With PBEsol (partly with r2SCAN force constants) + T-matrix and Boltzmann transport, we obtain for the point defect As_In in ZnInGaO₄ (zinc indium gallium oxide) [R3m, #160] (ordered model, charge q = 0, n_def = 1×10²⁰ cm⁻³) (remark: the same calculation in r2SCAN missed its lab check; the real, disordered material conducts heat much less well) an average rate of phonon scattering by defects at 0.5 THz of 0.015 ns⁻¹, an average rate of phonon scattering by defects at 1.5 THz of 9.5 ns⁻¹ and an average rate of phonon scattering by defects at 2 THz of 36 ns⁻¹.